Simulation summary

tetragonal ordered In₀.₅Al₀.₅Se in I4/mcm; DFT-HSE06; calculated smallest direct gap 0.44 eV; mass per unit volume 4.76 g/cm3; ΔE vs. competing phases 37 meV/atom
tetragonal ClO₃TiY in P4/nmm; DFT-HSE06; calculated smallest direct gap 4.11 eV
Dion–Jacobson Ba₂CsO₁₀Ta₃; DFT-HSE06; calculated smallest direct gap 3.81 eV
rhombohedral KAsF6 in R-3; DFT-HSE06; calculated smallest direct gap 8.43 eV
Rb2Se3 in Cmc21; DFT-HSE06; calculated smallest direct gap 1.68 eV
tetragonal Cs₃O₈Ta in I4̄2m; DFT-HSE06; calculated smallest direct gap 5.59 eV; calculated Eg^SOC 5.43 eV
rhombohedral BrCa₂N in R3̄m; DFT-HSE06; calculated smallest direct gap 3.52 eV
trigonal BrClPb in P3m1; DFT-HSE06; calculated smallest direct gap 3.68 eV
orthorhombic CuPbSeTe₂Y in Cmcm; DFT-r2SCAN; calculated smallest direct gap 1.49 eV
tetragonal AuCl₃K in I4/m; DFT-HSE06; calculated smallest direct gap 0.77 eV
LiRaCl3 in I4/mcm; DFT-HSE06; calculated smallest direct gap 6.07 eV
TlAlSe2 in I4/mcm; DFT-HSE06; calculated smallest direct gap 1.02 eV; calculated Eg^SOC 0.79 eV
cubic CoH₆K₂Tl in Fm3̄m; DFT-HSE06; calculated smallest direct gap 2.58 eV
tetragonal AlNaS₄Si in I4̄; DFT-r2SCAN; calculated smallest direct gap 4.22 eV
scheelite-type NaO₄Tc in I4₁/a; DFT-HSE06; calculated smallest direct gap 4.21 eV
monoclinic ordered BiI₀.₅Cl₀.₅ in C2/m; DFT-HSE06; calculated smallest direct gap 1.00 eV